Computed values

formula; case; theory; remark; result
amorphous Si₃N₄ film surface with NH₂ and NH site densities of 4.3 and 4.3 nm⁻², respectively; "reaction N-H* + MoCl5 → N-MoCl4* + HCl at a full inhibitor layer of CF3C2H4SH (bound by CF3C2H4SH + NH2* → C3H4SF3* + NH3; 3.4 per nm²), 10 Pa gas pressure, 1.16 nm² cell"; transition-state theory on HSE06-D3(BJ)//r²SCAN+rVV10; "not checked against measurements; from a constrained structure, not a true saddle; its edge-sharing tetrahedra may be unusually reactive; one patch of a glass that a learned potential made; the separated products may be too high; the slab has a lower form; with estimated vibrations"; "log10 of the net turnover frequency in s⁻¹ at 250 °C, neglecting competing reactions -7.2; log10 of the net turnover frequency in s⁻¹ at 400 °C, neglecting competing reactions -6.1; log10 of the net turnover frequency in s⁻¹ at 550 °C, neglecting competing reactions -5.3"
amorphous HfO₂ surface bearing 6.7 OH groups per nm²; reaction benzaldehyde → benzaldehyde* (bound by its C and its O), 10 Pa gas pressure, 1.19 nm² cell; transition-state theory on rev-vdW-DF2//r²SCAN+rVV10; "this method missed its lab check on sticking probabilities; one patch of a glass that a learned potential made; the product can fall back, so it assumes a further step that takes 1 s"; "log10 of the net turnover frequency in s⁻¹ at 150 °C, neglecting competing reactions -8.4; log10 of the net turnover frequency in s⁻¹ at 250 °C, neglecting competing reactions -9.6; log10 of the net turnover frequency in s⁻¹ at 350 °C, neglecting competing reactions -10.4; log10 of the net turnover frequency in s⁻¹ at 450 °C, neglecting competing reactions -11.0"
clean TiN(100); "reaction [C4H9S]* + MoO2Br2 → Br* + [C4H9S]MoO2Br* at a full inhibitor layer of butanethiol (bound by BuSH → C4H9S* + ½ H2; 5.6 per nm²), less one molecule per cell,, 10 Pa gas pressure, 1.78 nm² cell"; transition-state theory on r²SCAN+rVV10; "not checked against measurements; a higher saddle may lie on the way; from a constrained structure, not a true saddle; in the adsorbed product the ligand only bridges to the surface; its electronic state is in doubt; other bonds change too; the product can fall back, so it assumes a further step that takes 1 s; the reference layer relaxed to a lower form; the top may be a constrained point on the way into the layer; with estimated vibrations"; "log10 of the net turnover frequency in s⁻¹ at 250 °C, neglecting competing reactions 0.4; log10 of the net turnover frequency in s⁻¹ at 400 °C, neglecting competing reactions 0.0; log10 of the net turnover frequency in s⁻¹ at 550 °C, neglecting competing reactions -1.5"
clean Mo(110) surface; reaction butanal → C4H7O* + H* (by C-H scission), 10 Pa gas pressure, 1.12 nm² cell; transition-state theory on rev-vdW-DF2//r²SCAN+rVV10; "this method missed its lab check on sticking probabilities; assumes that the H is carried off"; "log10 of the net turnover frequency in s⁻¹ at 150 °C, neglecting competing reactions 4.5; log10 of the net turnover frequency in s⁻¹ at 250 °C, neglecting competing reactions 4.4; log10 of the net turnover frequency in s⁻¹ at 350 °C, neglecting competing reactions 4.4; log10 of the net turnover frequency in s⁻¹ at 450 °C, neglecting competing reactions 4.4"
amorphous SiO₂ surface bearing 4.1 OH groups per nm²; "reaction O-[C3H9Si]* + AlMe2(OiPr) → O-AlMe(OiPr)* + [C3H9Si]Me (AlMe2(OiPr) = isopropoxodimethylaluminium) at a full inhibitor layer of (dimethylamino)trimethylsilane (bound by SiMe3(NMe2) + H* → SiC3H9* + C2H7N; 2.8 per nm²), less one molecule per cell,, 10 Pa gas pressure, 1.45 nm² cell"; transition-state theory on optB88-vdW//r²SCAN+rVV10; "not checked against measurements; one patch of a glass that a learned potential made; the slab has a lower form; with estimated vibrations"; "log10 of the net turnover frequency in s⁻¹ at 150 °C, neglecting competing reactions -9.1; log10 of the net turnover frequency in s⁻¹ at 250 °C, neglecting competing reactions -7.9; log10 of the net turnover frequency in s⁻¹ at 350 °C, neglecting competing reactions -7.1"
bare W(110); "reaction Hf(OtBu)4 → C16H35HfO4* + H* (by C-H scission; Hf(OtBu)4 = tetrakis(tert-butoxo)hafnium) at a full inhibitor layer of acetylacetone (enol) (bound by Hacac → C5H7O2* + ½ H2; 2.7 per nm²), 1.48 nm² cell, gas at 10 Pa"; transition-state theory on rev-vdW-DF2//r²SCAN+rVV10; "not checked against measurements; assumes that the H is carried off; with estimated vibrations"; "log10 of the net turnover frequency in s⁻¹ at 150 °C, neglecting competing reactions -30.0; log10 of the net turnover frequency in s⁻¹ at 250 °C, neglecting competing reactions -25.8; log10 of the net turnover frequency in s⁻¹ at 350 °C, neglecting competing reactions -22.9"
Si0.5Ge0.5(100), with OH on each dimer's Si and H on its Ge, on alternate sides of the row; reaction OH* + BuSH → SBu* + H2O (BuSH = butanethiol), 10 Pa gas pressure, 1.22 nm² cell; transition-state theory on optB88-vdW//r²SCAN+rVV10; "r2SCAN+rVV10 missed its lab check on sticking probabilities; one random arrangement of the alloy; with estimated vibrations"; "log10 of the net turnover frequency in s⁻¹ at 150 °C, neglecting competing reactions -9.3; log10 of the net turnover frequency in s⁻¹ at 250 °C, neglecting competing reactions -7.8; log10 of the net turnover frequency in s⁻¹ at 350 °C, neglecting competing reactions -6.8; log10 of the net turnover frequency in s⁻¹ at 450 °C, neglecting competing reactions -6.0"
hydroxylated monoclinic ZrO2(-111), with 4.5 bridging OH per nm²; "reaction O-[C4H12NSi]* + MoO2Cl2 → O-MoOCl2(O[C4H12NSi])* at a full inhibitor layer of bis(dimethylamino)dimethylsilane (bound by SiMe2(NMe2)2 + H* → SiC4H12N* + C2H7N; 2.3 per nm²), 1.33 nm² cell, gas at 10 Pa"; transition-state theory on HSE06-D3(BJ)//r²SCAN+rVV10; "not checked against measurements; from a constrained structure, not a true saddle; the product can fall back, so it assumes a further step that takes 1 s; the reference layer relaxed to a lower form; the top may be a constrained point on the way into the layer; with estimated vibrations"; "log10 of the net turnover frequency in s⁻¹ at 250 °C, neglecting competing reactions -15.9; log10 of the net turnover frequency in s⁻¹ at 400 °C, neglecting competing reactions -15.6; log10 of the net turnover frequency in s⁻¹ at 550 °C, neglecting competing reactions -15.5"
amorphous Al₂O₃ surface bearing 7.2 OH groups per nm²; "reaction MoOF4 → MoOF3* + F* at a full inhibitor layer of bis(dimethylamino)dimethylsilane (bound by SiMe2(NMe2)2 + H* → SiC4H12N* + C2H7N; 1.8 per nm²), 10 Pa gas pressure, 1.11 nm² cell"; transition-state theory on HSE06-D3(BJ)//r²SCAN+rVV10; "not checked against measurements; from a constrained structure, not a true saddle; one patch of a glass that a learned potential made; the product can fall back, so it assumes a further step that takes 1 s; the slab has a lower form; the top may be a constrained point on the way into the layer; with estimated vibrations"; "log10 of the net turnover frequency in s⁻¹ at 250 °C, neglecting competing reactions -0.3; log10 of the net turnover frequency in s⁻¹ at 400 °C, neglecting competing reactions -3.3; log10 of the net turnover frequency in s⁻¹ at 550 °C, neglecting competing reactions -5.3"
bare Cu(111); "reaction Hf(NMe2)4 → Hf(NMe2)3* + NMe2* (Hf(NMe2)4 = tetrakis(dimethylamido)hafnium) at a full inhibitor layer of butanethiol (bound by BuSH → C4H9S* + ½ H2; 6.1 per nm²), less one molecule per cell,, 1.48 nm² cell, gas at 10 Pa"; transition-state theory on optB88-vdW//r²SCAN+rVV10; "not checked against measurements; a surface atom is drawn up, over an unknown barrier; from a constrained structure, not a true saddle; its electronic state is in doubt; the final products' energy is unknown; with estimated vibrations"; "log10 of the net turnover frequency in s⁻¹ at 150 °C, neglecting competing reactions -42.5; log10 of the net turnover frequency in s⁻¹ at 250 °C, neglecting competing reactions -35.4; log10 of the net turnover frequency in s⁻¹ at 350 °C, neglecting competing reactions -30.5"
clean Ru(0001) surface; "reaction Hf(NMe2)4 → C8H23HfN4* + H* (by C-H scission; Hf(NMe2)4 = tetrakis(dimethylamido)hafnium) at a full inhibitor layer of 1,3-dimethylimidazol-2-ylidene (bound by IMe → C5H7N2* + ½ H2; 3.8 per nm²), less one molecule per cell,, 10 Pa gas pressure, 1.57 nm² cell"; transition-state theory on rev-vdW-DF2//r²SCAN+rVV10; "not checked against measurements; assumes that the H is carried off; with estimated vibrations"; "log10 of the net turnover frequency in s⁻¹ at 150 °C, neglecting competing reactions -11.5; log10 of the net turnover frequency in s⁻¹ at 250 °C, neglecting competing reactions -10.6; log10 of the net turnover frequency in s⁻¹ at 350 °C, neglecting competing reactions -10.0"
amorphous Ta₂O₅ surface bearing 4.7 OH groups per nm²; "reaction O-H* + MoO2Cl2 → O-MoOCl2(OH)* at a full inhibitor layer of aniline (bound by aniline + OH* → C6H6N* + H2O; 3.9 per nm²), less one molecule per cell,, 10 Pa gas pressure, 1.27 nm² cell"; transition-state theory on r²SCAN+rVV10; "not checked against measurements; an unconfirmed saddle; one patch of a glass that a learned potential made; the product can fall back, so it assumes a further step that takes 1 s; the slab has a lower form; with estimated vibrations"; "log10 of the net turnover frequency in s⁻¹ at 250 °C, neglecting competing reactions -6.3; log10 of the net turnover frequency in s⁻¹ at 400 °C, neglecting competing reactions -8.0; log10 of the net turnover frequency in s⁻¹ at 550 °C, neglecting competing reactions -9.1"
Si(100)-(2×1):H with one H per dimer atom; reaction Si-H* + PH3 → Si-PH2* + H2, 10 Pa gas pressure, 1.18 nm² cell; transition-state theory on HSE06-D3(BJ)//r²SCAN+rVV10; "r2SCAN+rVV10 missed its lab check on sticking probabilities; with estimated vibrations"; "log10 of the net turnover frequency in s⁻¹ at 150 °C, neglecting competing reactions -20.7; log10 of the net turnover frequency in s⁻¹ at 250 °C, neglecting competing reactions -16.5; log10 of the net turnover frequency in s⁻¹ at 350 °C, neglecting competing reactions -13.6; log10 of the net turnover frequency in s⁻¹ at 450 °C, neglecting competing reactions -11.5"
clean germanium (100) surface with p(2×2) ordering of buckled dimers; reaction PCl3 → PCl2* + Cl*, 10 Pa gas pressure, 1.28 nm² cell; transition-state theory on HSE06-D3(BJ)//r²SCAN+rVV10; "r2SCAN+rVV10 missed its lab check on sticking probabilities; a by-product's leaving isn't counted; a lower path may exist; the product can fall back, so it assumes a further step that takes 1 s"; "log10 of the net turnover frequency in s⁻¹ at 150 °C, neglecting competing reactions 4.3; log10 of the net turnover frequency in s⁻¹ at 250 °C, neglecting competing reactions 4.3; log10 of the net turnover frequency in s⁻¹ at 350 °C, neglecting competing reactions 4.2; log10 of the net turnover frequency in s⁻¹ at 450 °C, neglecting competing reactions 3.7"
disordered RuO₂ on Ru(0001) with an OH density of 3.8 nm⁻² (ruthenium native-oxide model); "reaction O-H* + Hf(NMe2)4 → O-Hf(NMe2)3* + HNMe2 (Hf(NMe2)4 = tetrakis(dimethylamido)hafnium) at a full inhibitor layer of (dimethylamino)trimethylsilane (bound by SiMe3(NMe2) + H* → SiC3H9* + C2H7N; 2.5 per nm²), 10 Pa gas pressure, 1.57 nm² cell"; transition-state theory on rev-vdW-DF2//r²SCAN+rVV10; "not checked against measurements; a surface atom is drawn up, over an unknown barrier; from a constrained structure, not a true saddle; its electronic state is in doubt; one patch of a glass that a learned potential made; the separated products may be too high; the top may be a constrained point on the way into the layer; with estimated vibrations"; "log10 of the net turnover frequency in s⁻¹ at 150 °C, neglecting competing reactions -14.1; log10 of the net turnover frequency in s⁻¹ at 250 °C, neglecting competing reactions -12.4; log10 of the net turnover frequency in s⁻¹ at 350 °C, neglecting competing reactions -11.3"
amorphous TiO₂ surface bearing 4.1 OH groups per nm²; "reaction Ru(tmm)(CO)3 → Ru(tmm)(CO)2* + CO (Ru(tmm)(CO)3 = tricarbonyl(trimethylenemethane)ruthenium) at a full inhibitor layer of bis(dimethylamino)dimethylsilane (bound by SiMe2(NMe2)2 + H* → SiC4H12N* + C2H7N; 2.0 per nm²), 10 Pa gas pressure, 1.46 nm² cell"; transition-state theory on rev-vdW-DF2//r²SCAN+rVV10; "not checked against measurements; one patch of a glass that a learned potential made; with estimated vibrations"; "log10 of the net turnover frequency in s⁻¹ at 150 °C, neglecting competing reactions -19.4; log10 of the net turnover frequency in s⁻¹ at 250 °C, neglecting competing reactions -15.9; log10 of the net turnover frequency in s⁻¹ at 350 °C, neglecting competing reactions -13.4"